Simulation summary

rev-vdW-DF2 predicts that the reaction CH3CCH3* → CH3CCH2* + H* on Co/Si-terminated CoSi(100) (remark: this method missed its lab check) has a forward activation barrier from the adsorbed reactant of 0.25 eV.
r2SCAN predicts that a Zn atom (bonded to 4 O; 2.63 Å from the defect) at interstitial H (charge -1; as H on metal; nearest metals Zn at 1.6 Å, Zn at 1.9 Å, Zn at 2.6 Å, Zn at 2.8 Å and Zn at 2.9 Å) in amorphous In-Ga-Zn oxide (In:Ga:Zn = 1:1:4) (remark: such values missed their lab check; a learned potential made the glass; usually not the lowest form at this charge; includes a lasting rearrangement of the glass; the sign means little, as η is near 1) has an electric quadrupole interaction constant C_Q(⁶⁷Zn) of 19.6 MHz and an EFG asymmetry parameter η of 0.93.
ωB97M-V/SMD//B3LYP-D4 gives the aqueous cleavage of the Si-Cl bond of Si(OSiH3)(OH)2-Cl (a cluster model of SiO2 with leftover Cl) by water (helped by HF) (3 additional explicit water molecules, 1 M etchant, associative mechanism) (remark: this method missed its lab check) a ΔG of the reactant complex vs. separated reactants (25 °C) of 19.6 kJ mol⁻¹, a Gibbs energy of activation for TS1 measured from the separated reactants (Si-O formation and H transfer, 25 °C) of 45.1 kJ mol⁻¹, a G_rel of the intermediate (adduct, 25 °C, separated reactants as reference) of 30.5 kJ mol⁻¹, a ΔG_TS2 (Si-Cl breaking + H transfer, T = 25 °C, relative to the free reactants) of 32.0 kJ mol⁻¹ and a relative Gibbs energy of the post-reaction complex (25 °C, separated reactants as zero) of -10.7 kJ mol⁻¹.
RPBE + defect scattering theory gives a Si atom occupying an Al lattice site in Ni₂Al₃ (P-3m1, No. 164) (Wyckoff position 1a of Al) (remark: not checked against measurements) an orientationally averaged specific residual resistivity (dilute limit) of 1.45 μΩ cm per at.%.
r2SCAN (VASP) gives Ge on C's site at the double Shockley stacking fault (6,2) on (0001) in SiC (P63mc) (4H polytype, Zhdanov numbers counted towards the Si face, charge 0) a germanium Bader net charge at the nearest site to the fault plane of -1.9 e, a d_min(Ge–Si) at the site closest to the fault plane of 2.159 Å, an off-site shift Δr(Ge) at the site closest to the fault of 0.01 Å, a Bader charge of Ge far from the fault of -1.9 e, a minimum Ge–Si distance far from the fault plane of 2.163 Å and a distance of the Ge atom from its ideal site in the bulk-like region far from the fault of 0.02 Å.
PBEsol gives wz-Al₀.₇₅Sc₀.₂₅N with Si and compensating vacancies on 6.25% and 2.08% of the cation lattice sites, respectively ((0001)-oriented film at -1% biaxial strain, single Al₃₂Sc₁₂Si₃N₄₈ special quasirandom structure, monodomain) (remark: not checked against measurements) an elastic constant C11 of 314 GPa, an elastic constant C12 of 150 GPa, an elastic constant C13 of 118 GPa, an elastic constant C33 of 241 GPa and an elastic constant C44 of 87 GPa.
ωB97M-V/SMD//B3LYP-D4 predicts that the first transition state in the aqueous cleavage of the Si-N bond of Si(NH2)(OH)2-N(SiH3)2 (a cluster model of silicon nitride) by acid hydrolysis with H3O⁺ (3 further explicit waters, etchant at 1 mol/L, associative path; at this point: Si-O forms) has a Wiberg bond order between the central Si and the leaving N of 0.76, an IAO-derived charge of the silicon center of 1.85 e, an IAO atomic charge on the departing N atom of -1.34 e and a WBI(Si–O, forming) of 0.12.
RPBE//rev-vdW-DF2 gives Al(CH₃)₂F* dissociation into Al(CH₃)F* and CH₃* on Mo(321) (remark: the top lies below the separated reactants or products) a forward activation barrier from the adsorbed reactant of -0.02 eV and a saddle-point energy with respect to the gaseous reactant of -1.31 eV.
RPBE//rev-vdW-DF2 gives the elementary step Ni(acac)2* → Ni(CH₃C(O)CHC(CH₂)O)(acac)* + H* over Ni(111) (acac: acetylacetonate) (remark: the reactant is unbound in this method, so this means little) a forward activation barrier from the adsorbed reactant of 0.43 eV.
r2SCAN+rVV10 predicts that a polar Pca2_1 Hf₀.₅Zr₀.₅O₂(001) slab between the (110) faces of two tungsten electrodes shorted together (8 cation planes thick, ordered alloy, at +1% biaxial strain, bcc W strained to fit the film, abrupt single-domain model, polarization counted from cubic fluorite, at the interface that the polarization points toward) (remark: not checked against measurements) has a number of contacts from film Hf to electrode W, normalized by interface area of 14.8 per nm², a shortest contact distance between film Hf and electrode W atoms of 2.85 Å and a mean contact distance between the film's hafnium and the electrode's tungsten atoms of 3.30 Å.
ωB97M-V//ωB97X-D3(BJ) predicts that the gas-phase dissociative electron attachment e⁻ + IrCp(CO) → Ir(CO) + Cp⁻ (remark: not checked against measurements; a ground state's spin is unsure) has an Eth (thermochemical, 0 K) of 1.39 eV.
r2SCAN+rVV10 gives one Cu atom on a free-standing h-BN monolayer with a four-atom vacancy (one N atom plus its three nearest neighbors removed) (remark: this method missed its lab check) an adsorption energy at the most stable site, relative to the isolated atom (positive = bound) of 5.87 eV, an energy relative to bulk Cu at its deepest site of -1.73 eV and a lowest-energy-site energy with respect to an adatom on the pristine monolayer of -5.28 eV.
HSE06 on r2SCAN geometries predicts that an O atom (bonded to 3 In and 1 Zn; 3.45 Å from the defect) at interstitial H (charge -1; as H on metal; nearest metals In at 1.8 Å, Zn at 1.9 Å, In at 2.3 Å, Ga at 2.5 Å and Zn at 3.4 Å) in non-crystalline In–Ga–Zn oxide with [In]:[Ga]:[Zn] = 5:1:3 (remark: such values missed their lab check; a learned potential made the glass; usually not the lowest form at this charge; the sign means little, as η is near 1) has a ¹⁷O quadrupole coupling constant (C_Q) of -1.85 MHz.
HSE06 on r2SCAN geometries gives an In atom (bonded to 5 O; 3.71 Å from the defect) at an O vacancy holding one H (charge +1; as H on metal; the missing O was bonded to 4 In; nearest metals In at 2.1 Å, In at 2.1 Å, In at 2.4 Å, In at 2.5 Å and In at 3.6 Å) in amorphous InZnO_x (In/Zn = 1/1) (remark: such values missed their lab check, which had only other elements; a learned potential made the glass) a QCC C_Q for In-115 of 377 MHz.
r2SCAN+rVV10 predicts that the reaction Mo(CO)6 → Mo(CO)5* + CO at a full inhibitor layer of methanesulfonic acid (bound by MeSO3H + NH2* → CH3SO3* + NH3; 3.4 per nm²), less one molecule per cell, on a-Si₃N₄ with 4.3 NH₂/nm² and 4.3 NH/nm² (1.16 nm² surface unit cell) (remark: not checked against measurements; its edge-sharing tetrahedra may be unusually reactive; one patch of a glass that a learned potential made; the slab has a lower form) has a TS energy relative to separated reactants of 0.82 eV, a reaction barrier from the adsorbed state of 1.51 eV, a transition-state destabilization by the inhibitor (positive if raised), inhibited minus uninhibited surface at their respective best sites of 0.28 eV, a ΔE, separated reactants → adsorbed products of 0.34 eV and an overall reaction energy, separated reactants to separated products of 0.50 eV.
HSE06 ΔSCF on r2SCAN+rVV10 geometries predicts that a C atom (bonded to 3 H and N; one of 2 alike) of intact adsorbed SiMe3(NMe2) on Si(100)-(2×1) with the dangling bond of every dimer atom saturated by one F (surface concentration Γ = 0.85 nm⁻²) (remark: its lab check passed, but had no case like this) has an EB(C 1s) (adsorbate-free surface E_vac = 0, calibrated to one experimental line) of 292.15 eV.
PBE0-D3(BJ) on r2SCAN+rVV10 geometries gives one Ar atom in amorphous carbon-doped silicon oxide (SiCOH) with a methyl/Si molar ratio of unity (represented by Si₂₂C₂₂O₃₃H₆₆) (at the bottleneck in one periodic cell, closest contact 2.67 Å between Ar of the gas and H of the glass, opening centred 1.81 Å from the nearest atom of the undisturbed structure) (remark: not checked against measurements; the glass is a bond-switching model; the top is approximate, as no saddle converged) an energy barrier for permeation from the gas phase to the highest saddle point on the most favourable path through the glass of 0.27 eV and a diffusion barrier (highest point on the lowest-barrier path through the glass, relative to the lowest-energy site) of 0.47 eV.
HSE06 gives Ru on Hf's site in a stack of amorphous HfO2 between Ru(0001) electrodes (distance to the outermost electrode plane 2.1 Å, interface 1, neighbours: 5 O, 3 Ru, sheet density 10.5×10¹³ cm⁻²) (remark: one site in one model; includes another atom's leaving its site; includes a wider rearrangement of the stack; its own relaxation would lower it; includes a false magnetism of the electrode; far spins add noise; a hybrid's energy for a metal is a doubtful reference; not checked against measurements) a formation energy at the electrode's Fermi level (against hcp Ru and hcp Hf) of 6.20 eV.
HSE06 on r2SCAN geometries predicts that a Zn atom (with a share of the trapped electrons; neighbours O at 2.02, 2.09 and 2.22 Å; nearest metal Zn at 2.50 Å; 5.04 Å from the defect) at interstitial H (charge -1; as a hydroxyl; nearest metals Ga at 2.4 Å, Zn at 2.6 Å, Zn at 2.6 Å, In at 2.8 Å and Ga at 2.9 Å) in amorphous In-Ga-Zn oxide (In:Ga:Zn = 2:2:1) (remark: such values missed their lab check; a learned potential made the glass; it may ionize in a larger cell; metals trap two of the electrons, and in HSE06 such forms are almost never as stable as charge +1) has an electric quadrupole interaction constant C_Q(⁶⁷Zn) of 31.1 MHz and an EFG asymmetry parameter η of 0.26.
ωB97M-V//ωB97X-D3(BJ) predicts that the gas-phase dissociation ClO3F⁻ → ClO2F⁻ (much stretched) + O (remark: not checked against measurements) has a fragmentation energy at 0 K of 2.49 eV.
r2SCAN + Landauer transport predicts that the asymmetric Σ3 [1-10] tilt grain boundary with (771)/(113) boundary planes in fcc Al (remark: this method missed its lab check) has an areal resistance of 0.239 fΩ m², an average electron reflection coefficient, incident from the (771) grain of 23.1 %, an average electron reflection coefficient, incident from the (113) grain of 27.1 % and an area-normalised Landauer conductance, G/A of 1.050 ×10¹⁵ S/m².
B2GP-PLYP-D3(BJ)//ωB97X-D3(BJ) predicts that the gas-phase ion-pair formation e⁻ + MoF5(SMe) → MoF5⁻ + SMe⁺ + e⁻ (remark: not checked against measurements) has an Eth (thermochemical, 0 K) of 7.50 eV.
scalar-relativistic Hartree-Fock predicts that the isolated neutral Ca–Ti diatomic system (state: lowest found, energy reference: free atoms) (remark: not checked against measurements) has an interaction energy ΔE_int at 1.8 Å of 6.730 eV, an interaction energy ΔE_int at 2 Å of 4.445 eV, an interaction energy ΔE_int at 2.2 Å of 2.995 eV and an interaction energy ΔE_int at 2.4 Å of 2.048 eV.
DD-r2SCAN predicts that a pair made of N on a lattice site and O at an interstitial site in diamond-cubic germanium (Fd-3m, No. 227) (energetically preferred configuration in each charge state) has a lowest of the three principal elastic dipole components, charge +1, Fermi level pinned to the VBM (positive = lattice dilation) of -9.4 eV, an intermediate principal double-force moment of the defect (elastic dipole, positive = expansive), charge +1, Fermi level at the top of the valence band of -8.1 eV and a maximum eigenvalue of the elastic dipole tensor Pij for q = +1 and EF = E_VBM (positive = expansive) of 1.3 eV.